First-principles data

Task: estimate the DFT-r2SCAN result for a Zn atom (bonded to 4 O; 2.58 Å from the defect) at interstitial H (charge -1; as H on metal; nearest metals Zn at 1.7 Å, Zn at 1.8 Å, Zn at 1.9 Å, Zn at 2.6 Å and Zn at 3.3 Å) in a-GaZnO (Ga:Zn = 1:2) (remark: such values missed their lab check; a learned potential made the glass; usually not the lowest form at this charge; the sign means little, as η is near 1).
Answer: ⁶⁷Zn quadrupolar coupling constant C_Q -17.6 MHz and ηQ 0.90

Q: What does DFT-r2SCAN give for a Zn atom (bonded to 4 O; 2.63 Å from the defect) at an O vacancy holding two H (charge +2; as one H on metal and a hydroxyl; the missing O was bonded to 1 In and 3 Zn; nearest metals Zn at 1.9 Å, Zn at 2.0 Å, In at 2.2 Å, Zn at 2.2 Å and Zn at 2.8 Å) in a-InZnO (In:Zn = 1:2) (remark: such values missed their lab check; a learned potential made the glass; the sign means little, as η is near 1)?
A: The ⁶⁷Zn quadrupolar coupling constant C_Q is -15.7 MHz and the ηQ is 0.92.

Task: estimate the HSE06 on r2SCAN geometries result for a Zn atom (bonded to 4 O; 3.73 Å from the defect) at interstitial H (charge -1; as H on metal; nearest metals Zn at 1.6 Å, Ga at 2.1 Å, Ga at 2.4 Å, Zn at 3.0 Å and Zn at 3.1 Å) in a-GaZnO (Ga:Zn = 1:1) (remark: such values missed their lab check; a learned potential made the glass; usually not the lowest form at this charge; the sign means little, as η is near 1).
Answer: ⁶⁷Zn quadrupolar coupling constant C_Q -31.6 MHz

Task: estimate the HSE06 on r2SCAN geometries result for a Zn atom (bonded to 4 O; 3.59 Å from the defect) at an O vacancy (charge 0; the missing O was bonded to 2 In and 2 Zn; nearest metals In at 1.7 Å, Zn at 1.9 Å, Zn at 2.1 Å, In at 2.9 Å and Zn at 3.2 Å) in a-InZnO (In:Zn = 1:5) (remark: such values missed their lab check; a learned potential made the glass; it may ionize in a larger cell; the sign means little, as η is near 1).
Answer: ⁶⁷Zn quadrupolar coupling constant C_Q -8.6 MHz